| Formula | System | Theory | Remark | Electronic energy of the singlet relative to the triplet [eV] |
|---|---|---|---|---|
| gaseous FeI(CO)3⁻ | triplet, anion of: tricarbonyliodoiron | r2SCAN-D4//ωB97X-D3(BJ) | the singlet is spin-contaminated, so the true gap is probably about twice this; a ground state's spin is unsure | 0.45 |
| gaseous Ni(dmamp)⁻ | triplet, anion of: (1-dimethylamino-2-methyl-2-propoxo)nickel | r2SCAN-D4//ωB97X-D3(BJ) | the singlet is spin-contaminated, so the true gap is probably about twice this; a ground state's spin is unsure | 0.30 |
| gaseous Ti(OH)⁺ | triplet, cation of: hydroxotitanium | B2GP-PLYP-D3(BJ)//ωB97X-D3(BJ) | the singlet is spin-contaminated, so the true gap is probably about twice this | 0.30 |
| gaseous TiOBr⁻ | triplet, anion of: bromooxotitanium | B2GP-PLYP-D3(BJ)//ωB97X-D3(BJ) | the singlet is spin-contaminated, so the true gap is probably about twice this | 0.17 |
| gaseous IrI(CO) | name: carbonyliodoiridium | r2SCAN-D4//ωB97X-D3(BJ) | a ground state's spin is unsure | 0.03 |
| gaseous Mo(OH)3⁻ | triplet, anion of: trihydroxomolybdenum | B2GP-PLYP-D3(BJ)//ωB97X-D3(BJ) | the singlet is spin-contaminated, so the true gap is probably about twice this; spin-contaminated | 0.36 |
| gaseous Ru(CO)(N2) | name: carbonyl(dinitrogen)ruthenium | PBE0-D3(BJ)//ωB97X-D3(BJ) | the singlet is spin-contaminated, so the true gap is probably about twice this | 0.34 |
| gaseous TaHF⁺ | triplet, cation of: fluorohydridotantalum | PBE0-D3(BJ)//ωB97X-D3(BJ) | the singlet is spin-contaminated, so the true gap is probably about twice this | 0.30 |
| gaseous TiCp(OH)2⁻ | triplet, anion of: (cyclopentadienyl)dihydroxotitanium | B2GP-PLYP-D3(BJ)//ωB97X-D3(BJ) | the singlet is spin-contaminated, so the true gap may differ much; a ground state's spin is unsure | 0.15 |
| gaseous V(NH2)2⁺ | triplet, cation of: diamidovanadium | PBE0-D3(BJ)//ωB97X-D3(BJ) | the singlet is spin-contaminated, so the true gap is probably about twice this | 0.51 |
| gaseous Ni(OH)⁻ | triplet, anion of: hydroxonickel | r2SCAN-D4//ωB97X-D3(BJ) | the singlet is spin-contaminated, so the true gap is probably about twice this; a ground state's spin is unsure | 0.26 |
| gaseous MoCl2(OEt)⁺ | triplet, cation of: dichloro(ethoxo)molybdenum | r2SCAN-D4//ωB97X-D3(BJ) | the singlet is spin-contaminated, so the true gap is probably about twice this | 0.21 |